Computed values

When Fe1 Mn7 [Fm-3m] is calculated with DFT-r2SCAN (remark: not an altermagnet), the current spin polarization along the optimal direction is 0.00 %, the maximal altermagnetic spin-splitting energy is 0.00 eV and the average altermagnetic spin splitting is 0.000 eV. We ran DFT-r2SCAN on MAX-phase Ti$_2$GaC and found that its mean atomic volume is 13.6 Å³/atom. We ran r²SCAN+D4 on As4 Ge1 Te7 [P-3m1] and found that its E$_{form}$ is 0.01 eV atom⁻¹. We ran DFT-r2SCAN on ScCu2P2 [P-3m1] and found that its magnetic moment per atom is 0.00 Bohr magnetons per atom. We ran DFT-r2SCAN on the (11-20) surface of CaAl2As2O7 [R32] and found that its γ$_{surf}$ is 0.82 J m-2. When S2 Tl1 Y1 [R-3m] is calculated with derived from DFT (r²SCAN), the starting DFT (r2SCAN) gap for G0W0 is 1.77 eV. When α-AgGaO2 [R-3m] is calculated with DFT-r2SCAN, the E$_{form}$ is -1.42 eV atom⁻¹. We ran HSE06, with r²SCAN's spin-orbit correction on lanthanum diarsenide (LaAs$_2$) [P2$_1$/c] and found that its calculated band gap E$_g$ in the photovoltaic cell is 0.41 eV. When Ga2 Hf1 Ta3 [Fmm2] is calculated with DFT-r2SCAN, the volumetric mass density is 13.77 g/cm3, the decomposition energy ΔE$_d$ (compound minus competing phases) is 21 meV per atom, the cohesive energy E$_c$ is 6.34 eV atom⁻¹ and the density of states at the Fermi level is 0.51 per eV per atom. We ran DFT-r2SCAN on NdNiC2 [Amm2] and found that its compression modulus is 154 GPa. We ran DFT-r2SCAN on the (10-12) surface of V2GeN [P63/mmc] and found that its workfunction is 4.04 eV. When Al1 Mg2 Sm3(10-10) [P-3m1] is calculated with DFT-r2SCAN, the γ$_{surf}$ is 1.14 J m-2.